Formula, Symmetry, Case, Method, Remark, Calculated band gap [eV], experiment
Ta2MnF12, "P-1, triclinic", "2D form, 1 layer", rVV10, -, 2.56, -
Ga2Mn2Se5, "P-3m1, trigonal", "2D form, 1 layer", HSE, not the ground state; doubtful, 0.62, -
Ta4Al5, I4/mmm, -, r2SCAN-L, -, 0.00, -
Sc2HfGe2, P4/mbm, "(100) surface, 7.1 Å film", HSEsol, -, 0.00, -
MgO (magnesia), "P6_3mc, hexagonal", "(11-20) slab, 8.1 Å film", TM, -, 2.89, "bulk MgO (phase not stated): band gap = 7.8 eV (bulk value, approximate)"
BaSrCdAs2, Cmc21, "(100) surface, 4.5 Å film", r2SCAN+D3(BJ)-ATM, -, 1.09, -
BaCaCdAsBi, "Cmc2_1, orthorhombic", "(110) slab, 8.9 Å film", LDA, -, 0.69, -
Ag2Au, "Immm, orthorhombic", "(100) slab, 10.0 Å film", WC, -, 0.00, -
Ni3Sb2As2, P21/c, "(010) surface, 6.4 Å film", r2SCAN+rVV10, -, 0.00, -
In2Al2AsSb3, P1, "(010) surface, 4.4 Å film", HSE12s, -, 1.92, -
AgIrLa2, "R-3m, rhombohedral", -, HSE, -, 0.00, -
AuLuBaTe3, "Cmcm, orthorhombic", -, HSE, -, 1.11, -